Calculated properties

According to rev-vdW-DF2, TiNbAl6 (space group P4/mmm) has an electronic density of states near the Fermi level (within about 0.4 eV) of 0.331 states/eV per atom.
At the r2SCAN meta-GGA level, a neutral Si-on-Ni antisite (SiNi) (site 3 of 3) in CoNi3Si4 (space group Pm) (32-atom simulation cell) shows an electronic density of states near the Fermi level (within about 0.4 eV) of 0.298 states/eV per atom.
At the rev-vdW-DF2 level, P on the As site (PAs) in Nb6AlAs (space group Pm-3) (substitution level 1/4) shows an electronic density of states near the Fermi level (within about 0.4 eV) of 0.961 states/eV per atom.
According to rVV10, a sheet of TaWMo2Se8 (remark: doubtful) has an electronic density of states near the Fermi level (within about 0.4 eV) of 0.375 states/eV per atom.
According to r2SCAN meta-GGA, Ta3WN4 (space group P-6m2) has an electronic density of states near the Fermi level (within about 0.4 eV) of 0.265 states/eV per atom.
At the PW91 level, TiVO4 (space group Pmc21) shows an electronic density of states near the Fermi level (within about 0.4 eV) of 0.234 states/eV per atom, a spin polarization near E_F of 67.49 % and a largest local spin magnetic moment μ_spin of 0.951 Bohr magnetons.
According to DFT (PBEsol), a neutral N monovacancy (VN) in ZrN (space group P63/mmc) (+1.5% biaxial strain in the (0001) plane, 36-atom supercell) has an electronic density of states near the Fermi level (within about 0.4 eV) of 0.281 states/eV per atom.
According to r2SCAN meta-GGA, a neutral Si vacancy (site 4 of 4) in TiTaSi4 (space group P21/m) (24-atom cell) has an electronic density of states near the Fermi level (within about 0.4 eV) of 0.295 states/eV per atom.
At the DFT (PBEsol) level, vanadium on the Nb site (site 2 of 2) in TiTaNb2C4 (space group P4mm) (substitution level 1/8) shows an electronic density of states near the Fermi level (within about 0.4 eV) of 0.342 states/eV per atom.
According to optB86b-vdW, a neutral Hf monovacancy (VHf) (site 2 of 3) in Hf3ZrMoWN6 (space group R3) (48-atom simulation cell) has an electronic density of states near the Fermi level (within about 0.4 eV) of 0.406 states/eV per atom.
At the DFT (PBE) level, a neutral Ti self-interstitial (Ti_i) in Ti3Co20B6 (space group Fm-3m) (29-atom simulation cell) shows an electronic density of states near the Fermi level (within about 0.4 eV) of 0.962 states/eV per atom, a spin polarization near E_F of -40.40 %, a net spin magnetic moment per cell of 13.43 Bohr magnetons and a largest local spin magnetic moment μ_spin of 1.045 Bohr magnetons.
According to DFT (PBEsol), a neutral P-on-Zn antisite (PZn) in Zn4ZrP2As2 (space group P4/mmm) (36-atom simulation cell) has an electronic density of states near the Fermi level (within about 0.4 eV) of 0.222 states/eV per atom.
According to AM05, Mo on the Ti site (MoTi) (next to 6 N) in Ti3CN2 (space group P-3m1) (16.7% Mo-doped) has an electronic density of states near the Fermi level (within about 0.4 eV) of 0.378 states/eV per atom.
According to LAK, SrInAl2Sb (space group P3m1) has an electronic density of states near the Fermi level (within about 0.4 eV) of 0.247 states/eV per atom.
According to DFT-LDA, NbAs2 (space group I4/mmm) has an electronic density of states near the Fermi level (within about 0.4 eV) of 0.498 states/eV per atom.
At the optB88-vdW level, B2 YZn (space group Pm-3m) (remark: doubtful) shows an electronic density of states near the Fermi level (within about 0.4 eV) of 0.922 states/eV per atom.